Calculated properties

[PBE] SrCaNCl (R3m), +2.4% biaxial strain in the (0001) plane (remark: without LO-TO splitting): highest optical phonon frequency at Γ = 374 cm⁻¹
[PBE] Pb2GaTaN4 (P4mm, tetragonal), pressure: 3 GPa: calculated band gap Eg = 0.5 eV
[PBEsol] NbWO4 (P2_1/c, monoclinic): average DOS within approximately ±0.4 eV of the Fermi level = 0.933 states/eV per atom
[PBE+U] BiTlCo2O6 (P4mm, tetragonal): average volume per atom = 14 A^3/atom
[r²SCAN] In4PAs3 (Cm, monoclinic): conduction-band effective mass = 0.02 m_0
[PBEsol] GeBi2Te4, free-standing 2D crystal, biaxially strained in plane by +1%: E(ε) − E(0) = 1.472 meV per atom, mean in-plane 2D stress (positive = tensile) = 1.008 N/m
[LDA] Zr2InC MAX phase, +2% biaxial strain parallel to (0001) (remark: doubtful: the average over energy may be far from the value at the Fermi level itself, and can even change the other way): average DOS within approximately ±0.2 eV of the Fermi level = 0.296 states/eV per atom
[PBEsol] TiBiFe2O6 (R3, rhombohedral), pressure: 1.5 GPa (remark: not the ground state): magnetic moment per atom = 0.9 μB per atom
[AM05] RuNiAg (Fmm2, orthorhombic), lattice fixed to that of RuNiCu: calculated band gap Eg = 0.0 eV
[r²SCAN] TaNbAl10 (P312), +0.75% biaxial strain in the (0001) plane: average volume per atom = 16 A^3/atom
[HSEsol] YSc2N3 (I4/mmm, tetragonal), +0.8% biaxial strain parallel to (001): calculated Eg (direct) = 1.286 eV
[LDA] Sc6InN7 (Immm, orthorhombic): calculated band gap Eg = 0.2 eV